crystal & system & theory & remark & result \\
\hline
bare (110) face of tungsten & MoOF4 adsorbed on a full inhibitor layer of butanethiol (bound by BuSH → C4H9S* + ½ H2; 6.1 per nm²), less one molecule per cell,, 1.48 nm² surface unit cell & transition-state theory on rev-vdW-DF2//r2SCAN+rVV10 & not checked against measurements; it binds more strongly between the inhibitors; the adsorbed precursor is ionized, so this holds only at about one per cell; the reference layer relaxed to a lower form; with estimated vibrations & Arrhenius activation energy for molecular desorption (400 °C) 1.27 eV; decadic logarithm of the molecular desorption rate constant in s⁻¹ at 250 °C 3.7; decadic logarithm of the molecular desorption rate constant in s⁻¹ at 400 °C 6.4; decadic logarithm of the molecular desorption rate constant in s⁻¹ at 550 °C 8.1 \\
amorphous Al$_2$O$_3$ with 7.2 OH/nm² & MoCl5 adsorbed on a full inhibitor layer of trimethoxy(phenyl)silane (bound by SiPh(OMe)3 + H* → SiC8H11O2* + CH4O; 1.8 per nm²), lateral cell area 1.11 nm², under 10 Pa of gas & transition-state theory on r2SCAN+rVV10 & not checked against measurements; one patch of a glass that a learned potential made; the slab has a lower form; with estimated vibrations & common logarithm of the fraction of sites occupied by the intact molecule at equilibrium at 400 °C, disregarding reactions -6.6 \\
amorphous SiO$_2$ dried to 1.4 free OH per nm², with strained Si atoms exposed & reaction Hf(MeCp)2Me(OMe) → Hf(MeCp)2(OMe)* + Me* (opening one of the surface's Si-O bonds; Hf(MeCp)2Me(OMe) = methoxo(methyl)bis(methylcyclopentadienyl)hafnium), 1.45 nm² surface unit cell & ωB97M-V//r2SCAN+rVV10 & not checked against measurements; one patch of a glass that a learned potential made; the slab has a lower form & E(adsorbed products) − E(separated reactants), with the surface annealed -3.55 eV \\
amorphous HfO$_2$ with 6.7 OH/nm² & reaction O-[C5H10F3Si]* + Hf(NMe2)4 → O-Hf(NMe2)3* + [C5H10F3Si]NMe2 (Hf(NMe2)4 = tetrakis(dimethylamido)hafnium) at a full inhibitor layer of (dimethylamino)dimethyl(3,3,3-trifluoropropyl)silane (bound by SiMe2(C2H4CF3)(NMe2) + H* → SiC5H10F3* + C2H7N; 1.7 per nm²), less one molecule per cell,, lateral cell area 1.19 nm², under 10 Pa of gas & transition-state theory on rev-vdW-DF2//r2SCAN+rVV10 & not checked against measurements; an unconfirmed saddle; one patch of a glass that a learned potential made; with estimated vibrations & log10 k$_{fwd}$ (k$_{fwd}$ in s⁻¹, adsorbed reactant) at 250 °C -4.9 \\
OH/H-terminated Si(100)-(2×1) (one of each per dimer, all OH on the same side of the dimer row) & reaction Ru(dmbd)(CO)3 → Ru(dmbd)(CO)2* + CO (Ru(dmbd)(CO)3 = tricarbonyl(2,3-dimethylbutadiene)ruthenium), 1.18 nm² surface unit cell & HSE06-D3(BJ)//r2SCAN+rVV10 & r2SCAN+rVV10 missed its lab check on barriers & activation energy from the adsorbed state 1.77 eV; ΔE$_{TS}$ (vs. separated reactants) 1.04 eV \\
OH-covered wurtzite CoO(0001) (5.7 bridging OH/nm²) as a model for the native oxide on Co & reaction C2H5O* + H2 → EtOH + H* at a full inhibitor layer of ethanol (bound by EtOH + OH* → C2H5O* + H2O; 5.7 per nm²), lateral cell area 1.40 nm², under 10 Pa of gas & transition-state theory on HSE06-D3(BJ)//r2SCAN+rVV10 & r2SCAN+rVV10 missed its lab check on layers' densities and losses; includes a rearrangement of the surface; the reference surface relaxed to a lower form & activation energy of the reaction from the adsorbed state, from the local Arrhenius slope at 250 °C 0.65 eV; log10 k$_{fwd}$ (k$_{fwd}$ in s⁻¹, adsorbed reactant) at 250 °C 5.1 \\
clean TiN (100) facet & MoCl5 adsorbed on a full inhibitor layer of p-toluidine (bound by toluidine → C7H8N* + ½ H2; 5.6 per nm²), less one molecule per cell,, lateral cell area 1.78 nm², under 10 Pa of gas & transition-state theory on r2SCAN+rVV10 & not checked against measurements; each molecule is taken to wait as the bound ion; the adsorbed precursor is ionized, so this holds only at about one per cell; with estimated vibrations & common logarithm of the fraction of sites occupied by the intact molecule at equilibrium at 400 °C, disregarding reactions -2.8 \\
bare Cu(111) & reaction [C4H9S]* + Ru(EtCp)(dmpd) → dmpd* + [C4H9S]Ru(EtCp) (Ru(EtCp)(dmpd) = (2,4-dimethylpentadienyl)(ethylcyclopentadienyl)ruthenium) at a full inhibitor layer of butanethiol (bound by BuSH → C4H9S* + ½ H2; 6.1 per nm²), 1.48 nm² cell, gas at 10 Pa & transition-state theory on r2SCAN+rVV10 & not checked against measurements; a surface atom is drawn up, over an unknown barrier; an inhibitor lifts off the surface, over an unknown barrier; from a constrained structure, not a true saddle; its electronic state is in doubt; the final products' energy is unknown; with estimated vibrations & log10 of the net turnover frequency in s⁻¹ at 150 °C, neglecting competing reactions -59.4; log10 of the net turnover frequency in s⁻¹ at 250 °C, neglecting competing reactions -48.2; log10 of the net turnover frequency in s⁻¹ at 350 °C, neglecting competing reactions -40.6 \\
amorphous Si$_3$N$_4$, surface groups: 4.3 NH$_2$/nm² + 4.3 NH/nm² & reaction N-[C6H12BO2]* + HfCl4 → N-HfCl3* + [C6H12BO2]Cl at a full inhibitor layer of pinacolborane (bound by HBpin + H* → BC6H12O2* + H2; 1.7 per nm²), 1.16 nm² surface unit cell & ωB97M-V//r2SCAN+rVV10 & not checked against measurements; an unconfirmed saddle; its edge-sharing tetrahedra may be unusually reactive; one patch of a glass that a learned potential made; the slab has a lower form & ΔE$_{TS}$ (vs. separated reactants) -0.19 eV; activation energy from the adsorbed state 1.75 eV \\
a-MoO$_3$ with 4.1 OH/nm² (Mo native oxide model) & (1,3-cyclohexadiene)(p-cymene)ruthenium adsorbed, 1.46 nm² surface unit cell & transition-state theory on optB88-vdW//r2SCAN+rVV10 & not checked against measurements; one patch of a glass that a learned potential made & Arrhenius activation energy for molecular desorption (250 °C) 1.94 eV; decadic logarithm of the molecular desorption rate constant in s⁻¹ at 150 °C -4.4; decadic logarithm of the molecular desorption rate constant in s⁻¹ at 250 °C 0.0; decadic logarithm of the molecular desorption rate constant in s⁻¹ at 350 °C 3.0; decadic logarithm of the molecular desorption rate constant in s⁻¹ at 450 °C 5.2 \\
(0001)-oriented Ru with a (2×2) superstructure of hcp-bound O (one O per four surface Ru atoms) & reaction HfCp(NMe2)3 → Hf(C5H5)(NMe2)2* + NMe2* (HfCp(NMe2)3 = (cyclopentadienyl)tris(dimethylamido)hafnium), 1.01 nm² surface unit cell & RPBE//r2SCAN+rVV10 & not checked against measurements & E(adsorbed products) − E(separated reactants), with the surface annealed 0.99 eV \\
hydroxylated monoclinic ZrO2(-111), with 4.5 bridging OH per nm², carrying the product of O-H* + Ru(PhEt)(Et-chd) → O-Ru(PhEt)(Et-chd·H)* & reaction Ru(PhEt)(Et-chd·H)* + H2 → RuH(PhEt)* + Et-chd·H2, 1.33 nm² cell, gas at 10 Pa & transition-state theory on rev-vdW-DF2//r2SCAN+rVV10 & not checked against measurements; a lower path may exist; its electronic state is in doubt; the saddle may be that of another motion; with estimated vibrations & log10 of the net turnover frequency in s⁻¹ at 150 °C, neglecting competing reactions -11.4; log10 of the net turnover frequency in s⁻¹ at 250 °C, neglecting competing reactions -8.3; log10 of the net turnover frequency in s⁻¹ at 350 °C, neglecting competing reactions -6.1; log10 of the net turnover frequency in s⁻¹ at 450 °C, neglecting competing reactions -4.6 \\
bare (0001) face of cobalt & reaction CoCp2 → Co(C5H5)* + C5H5* (CoCp2 = bis(cyclopentadienyl)cobalt) at a full inhibitor layer of acetic acid (bound by AcOH → C2H3O2* + ½ H2; 6.8 per nm²), 1.47 nm² surface unit cell & optB88-vdW//r2SCAN+rVV10 & not checked against measurements; a structure isn't fully relaxed; a surface atom is drawn up, over an unknown barrier; from a constrained structure, not a true saddle; its electronic state is in doubt & activation energy from the adsorbed state 4.09 eV \\
amorphous WO3 with 4.1 OH per nm² (a model of tungsten's native oxide) & reaction Mo(PhEt)2 → C16H19Mo* + H* (by C-H scission; Mo(PhEt)2 = bis(ethylbenzene)molybdenum), 1.46 nm² cell & r2SCAN+rVV10 & one patch of a glass that a learned potential made & transition-state Bader charge of the reacting C atom -0.17 e; transition-state Bader charge of the reacting H atom 0.59 e \\
bare (111) face of iridium & reaction Ru(EtCp)2 → Ru(EtCp)* + EtCp* (Ru(EtCp)2 = bis(ethylcyclopentadienyl)ruthenium) at a full inhibitor layer of (dimethylamino)trimethylsilane (bound by SiMe3(NMe2) → SiC5H14N* + ½ H2; 1.9 per nm²), less one molecule per cell,, lateral cell area 1.59 nm², under 10 Pa of gas & transition-state theory on r2SCAN+rVV10 & not checked against measurements; from a constrained structure, not a true saddle; with estimated vibrations & activation energy of the reaction from the adsorbed state, from the local Arrhenius slope at 250 °C 0.01 eV; log10 A (s⁻¹), reaction from the adsorbed state, 250 °C 12.7; log10 k$_{fwd}$ (k$_{fwd}$ in s⁻¹, adsorbed reactant) at 250 °C 12.6; log10 of the reverse rate constant in s⁻¹ at 250 °C 5.8; log10 of forward reaction events per site per second at 250 °C, disregarding the reverse reaction 4.1 \\
bare (110) face of molybdenum & reaction MoO2Cl2 → MoO2Cl* + Cl* at a full inhibitor layer of pyridine (bound by pyridine → C5H4N* + ½ H2; 4.6 per nm²), 1.54 nm² surface unit cell & r2SCAN+rVV10 & not checked against measurements & ΔE$_{TS}$ (vs. separated reactants) -0.45 eV; ΔE, separated reactants → adsorbed products -0.99 eV \\
hydroxylated hexagonal La2O3(0001), with 10.0 OH per nm² & reaction O-H* + HfCl4 → O-HfCl3* + HCl at a full inhibitor layer of butanethiol (bound by BuSH + OH* → C4H9S* + H2O; 5.8 per nm²), 1.20 nm² cell, gas at 10 Pa & transition-state theory on optB88-vdW//r2SCAN+rVV10 & not checked against measurements; a higher saddle may lie on the way; from a constrained structure, not a true saddle; other bonds change too; the slab has a lower form; the surface has many forms, and lower ones may exist; with estimated vibrations & activation energy of the reaction from the adsorbed state, from the local Arrhenius slope at 250 °C 2.24 eV; log10 k$_{fwd}$ (k$_{fwd}$ in s⁻¹, adsorbed reactant) at 250 °C -9.3; log10 of the reaction probability at 250 °C -22.3 \\
bare Rh(111) & reaction [C4H9S]* + MoCl5 → Cl* + [C4H9S]MoCl4 at a full inhibitor layer of butanethiol (bound by BuSH → C4H9S* + ½ H2; 7.0 per nm²), 0.99 nm² cell & optB88-vdW//r2SCAN+rVV10 & not checked against measurements; a surface atom is drawn up, over an unknown barrier; an inhibitor lifts off the surface, over an unknown barrier; from a constrained structure, not a true saddle; its electronic state is in doubt; r2SCAN+rVV10's magnetism here may be an artefact & ΔE$_{TS}$ (vs. separated reactants) 2.58 eV \\
bare (111) face of platinum & reaction Ru(acac)2(CO)2 → Ru(acac)2(CO)* + CO* (Ru(acac)2(CO)2 = bis(acetylacetonato)dicarbonylruthenium), lateral cell area 1.67 nm², under 10 Pa of gas & transition-state theory on optB88-vdW//r2SCAN+rVV10 & r2SCAN+rVV10 missed its lab check on sticking probabilities; its electronic state is in doubt; the adsorbed molecule has a nearly broken bond; the product can fall back, so it assumes a further step that takes 1 s; with estimated vibrations & log10 of the net turnover frequency in s⁻¹ at 150 °C, neglecting competing reactions 2.1; log10 of the net turnover frequency in s⁻¹ at 250 °C, neglecting competing reactions 3.4; log10 of the net turnover frequency in s⁻¹ at 350 °C, neglecting competing reactions 2.8; log10 of the net turnover frequency in s⁻¹ at 450 °C, neglecting competing reactions 1.4 \\
AlN(0001), with NH2 on three in four of the top Al atoms and NH3 on the rest, carrying the product of N-H* + MoO2(acac)2 → N-MoO(OH)(acac)2* & reaction MoO(OH)(acac)2* + H2 → MoHO(OH)(acac)* + Hacac, lateral cell area 1.00 nm², under 10 Pa of gas & transition-state theory on r2SCAN+rVV10 & not checked against measurements; the polar slab has an unscreened field; the precursor's own reaction is doubtful; with estimated vibrations & k$_B$ T² d ln k$_{des}$/dT for the gaseous product at 250 °C 0.81 eV; log10 of the product desorption prefactor in s⁻¹ (250 °C) 17.2; log10 of the desorption rate constant of the gaseous product in s⁻¹ at 250 °C 9.4 \\